CsKNiAs2 (Cmcm), temperature: 800 | PET-MAD, by classical dynamics at 300 K | linear thermal expansion at 300 K in dynamics under a universal potential: 27.6 10⁻⁶/K
GdScTa2B6 (Pmn21) | the learned potential PET-OMATPES, at its own relaxed structure and not DFT's | volume, as a learned potential alone relaxes it: 11.43 Å³ per atom | formation energy, as a learned potential alone relaxes it: -0.721 eV per atom | energy above rivals, as a learned potential alone relaxes it: 61 meV per atom
Cu3Cl4 (P-43m) | DFT-r2SCAN | magnetic moment: 0.14 μB per atom
K2RuNbO6 (Imma) | DFT-PBEsol | formation energy: -1.88 eV per atom
TlAg2(CN)3 (Cm) | DFT-r2SCAN | computed least direct gap: 2.41 eV
Sr2FeSbO6 (Fm-3m) | r²SCAN+rVV10 | volume: 12.4 Å³ per atom
calcium fluoroberyllate (CaBeF4) (P6222) | DFT-PBE | computed band gap: 7.29 eV
KSnAs (P63mc) | optB86b-vdW | density: 4.11 g/cm³
PNH3Cl3 (P21/m), without spin polarization | r²SCAN+D4 | density: 1.77 g/cm³
CsFe(CO3)2 (I-42d) | DFT-r2SCAN | formation energy: -1.61 eV per atom
Na3Ca(SO4)2F (Fmm2) | DFT-PBEsol | density: 2.69 g/cm³
C2H5SCl (P21) | r²SCAN+D4 | magnetic moment: 0.00 μB per atom